{"formula": "Ag2SnTe3", "sg": "Cmc21", "case": "(110) surface, 20.2 Å film", "xc": "GAM", "electron affinity χ [eV]": 4.38}
{"formula": "InGa5Te4S2", "sg": "Cm", "case": "sheet, 3 layers", "xc": "r²SCAN+D3(BJ)", "remark": "doubtful", "electron affinity χ [eV]": 4.06}
{"formula": "ordered Na0.25Li0.75AuBr2", "sg": "R-3m, no. 166", "xc": "PBEsol", "theoretical density [g cm⁻³]": 5.516, "mean nearest-neighbor separation [Å]": 2.492, "unit cell dimension a [Å]": 8.194, "c-axis lattice parameter [Å]": 22.85, "average nearest-neighbor distance around Li (CN = 6) [Å]": 2.712, "average nearest-neighbor distance around Na (CN = 6) [Å]": 2.866}
{"formula": "MoGeSi", "sg": "P4/nmm, no. 129", "case": "(100) surface, 5.1 Å thin film", "xc": "r²SCAN+SOC", "DOS within ~0.2 eV of E_F [states/eV per atom]": 0.637}
{"formula": "ordered Cd0.375Zn0.625S0.625Se0.375", "sg": "Pm, no. 6", "case": "P incorporated on the Se sublattice (P_Se) (next to 3 Cd and 1 Zn), 1/6 substitution", "xc": "DD-RSH-CAM", "calculated highest occupied to lowest unoccupied eigenvalue gap [eV]": 0.000}
{"formula": "Sc2HfN3", "sg": "P-3m1, no. 164", "case": "neutral Hf monovacancy (V_Hf), 24-atom simulation cell", "xc": "HSE06", "DOS within ~0.4 eV of E_F [states/eV per atom]": 0.010}
{"formula": "YScCu2Ga2", "sg": "P-3m1, no. 164", "case": "Pb incorporated on the Ga sublattice (Pb_Ga), 1/12 substitution", "xc": "r²SCAN", "unit cell dimension a [Å]": 4.280, "c-axis lattice parameter [Å]": 6.830, "mean dopant-site bond length (CN = 3) [Å]": 2.616, "relative change in volume per atom [%]": 1.576}
{"formula": "BaCaPb", "sg": "P4/nmm, no. 129", "case": "(100) surface, 10.5 Å thin film", "xc": "LDA", "specific surface energy [J/m2]": 0.65}
{"formula": "BaIrO4", "sg": "C2/c", "xc": "r²SCAN", "formation energy [eV per atom]": -1.58}
{"formula": "Mg2Zn2S3Se", "sg": "P4/mmm", "xc": "HSE06", "formation energy [eV per atom]": -1.03}
{"formula": "Ag12SnSb3", "sg": "Fmm2", "xc": "r²SCAN", "theoretical density [g cm⁻³]": 9.570, "mean nearest-neighbor separation [Å]": 2.942, "average nearest-neighbor distance around Sn (CN = 12) [Å]": 2.998, "average nearest-neighbor distance around Sb (CN = 12) [Å]": 3.026}
{"formula": "Y5Sc3As4P4", "sg": "C2/m, no. 12", "xc": "r²SCAN", "theoretical density [g cm⁻³]": 4.668, "mean nearest-neighbor separation [Å]": 2.786, "unit cell dimension a [Å]": 13.79, "lattice parameter b [Å]": 7.958, "c-axis lattice parameter [Å]": 7.953, "β (conventional cell) [°]": 125.2}